r2SCAN meta-GGA run on non-crystalline In-Ga oxide of metal composition In:Ga = 1:5, O atom (bonded to 2 In and 2 Ga; 3.88 Å from the defect) at interstitial H (charge +1; as a hydroxyl; nearest metals Ga at 2.3 Å, Ga at 2.6 Å, Ga at 2.8 Å, Ga at 2.8 Å and Ga at 2.8 Å) (remark: not checked against measurements; a learned potential made the glass; without the cell's charged background, about 0.2 eV higher per unit of positive charge; with the core hole its sign may differ) finished: O 1s XPS binding energy shift (initial-state approximation) referenced to the mean of all O sites in the defect-free film = 0.75 eV, defect-induced initial-state shift in the O 1s binding energy of the same atom = 0.19 eV
r2SCAN meta-GGA run on amorphous mixed oxide of indium, gallium and zinc in the atomic proportions 1:2:1, O atom (bonded to 1 In, 2 Ga and 1 Zn; 3.14 Å from the defect) at interstitial H (charge -1; as a hydroxyl; nearest metals Zn at 2.2 Å, Ga at 2.2 Å, In at 2.7 Å, Zn at 2.8 Å and Ga at 3.1 Å) (remark: not checked against measurements; a learned potential made the glass; metals trap two of the electrons, and in HSE06 such forms are almost never as stable as charge +1; without the cell's charged background, about 0.2 eV higher per unit of positive charge; with the core hole its sign may differ) finished: O 1s XPS binding energy shift (initial-state approximation) referenced to the mean of all O sites in the defect-free film = 0.66 eV, defect-induced initial-state shift in the O 1s binding energy of the same atom = -0.03 eV